First-principles data

According to r2SCAN, RbVMnO6 (Imma) (remark: doubtful: it includes the strain energy of another functional's geometry) has an energy of formation of -1.79 eV/atom. According to PBEsol, NTi (P63/mmc) has a density of 5.524 g/cm³, a mean distance to the nearest neighbour of 2.105 Å, a lattice constant a of 2.912 Å, a lattice constant c of 5.067 Å and a mean distance from the Ti site to its 6 nearest neighbours of 2.105 Å. As measured, NTi (Fm-3m) has a density of 5.43 g/cm³ (theoretical density). At the TPSS level, Ag (Fm-3m) shows a density of states within about 0.2 eV of the Fermi level of 0.265 states/eV per atom and a mean Fermi velocity of 14.18 10⁵ m/s. According to PBE, CrMoN2 (Pmm2) has a volume of 9.2 Å³/atom. According to PBE, Al2GaN6Sc2Y (C2) (P = 6 GPa) has a lattice constant a of 5.357 Å, a lattice constant b of 9.393 Å, a lattice constant c of 5.347 Å, a density of 5.056 g/cm³, a mean distance to the nearest neighbour of 2.094 Å and a shortest distance from Y to its first shell of neighbours of 2.267 Å. At the PBE0 level, CuGa5Se8 (P-42m) shows a computed smallest direct gap of 2.295 eV. According to PET-OMat-S (machine-learned potential), L21 InMnNi2 (under biaxial strain of -1.6% in the (001) plane) has an energy relative to the unstrained cell of -0.381 meV/atom and a mean in-plane stress, positive in tension of 0.238 GPa. According to PBEsol, AsIMg2 (P3m1) (under biaxial strain of -0.75% in the (10-10) plane) has a computed smallest direct gap of 1.604 eV.